With PET-MAD-S 1.6 (machine-learned potential), we obtain for Hf2Si3CGe4 [No. 160] a softest optical mode frequency at q = 0 (negative if unstable) of -34.35 cm^-1. Calculations on wurtzite GaP with DFT (PBEsol) yield a softest optical mode frequency at q = 0 (negative if unstable) of 74.40 cm^-1. With CHGNet 0.3.0 (machine-learned potential), we obtain for SiSn [No. 186] (+1% biaxial strain in the (0001) plane, other dimensions held) a softest optical mode frequency at q = 0 (negative if unstable) of 10.14 cm^-1. With DFT (PBE), we obtain for Cu2Te [Fm-3m] a softest optical mode frequency at q = 0 (negative if unstable) of 90.71 cm^-1.